PBEsol ΔSCF on r²SCAN+rVV10 geometries run on bare monoclinic ZrO2(-111), surface Zr atom (bonded to 6 O, and to N of the adsorbate; 0.8 Å below the adsorbate-free surface's top heavy atom; one of 2 alike) beside intact adsorbed Zr(NMe2)4, coverage 0.75 per nm² (remark: its lab check passed, but had no case like this; at best metastable, as a reacted form is lower; less sure for a transition metal in a compound) finished: ΔEB(Zr 3d5/2) relative to the substrate line = -0.28 eV